Simulation summary

Q: What does DFT (r2SCAN) give for ordered Ga0.8Al0.2As (space group #44) (+2.25% uniaxial deformation along [010], cell otherwise fixed)?
A: The average nearest-neighbor distance is 2.464 Å, the minimum first-shell distance around Al is 2.461 Å and the first-shell Al bond distance (max.) is 2.483 Å.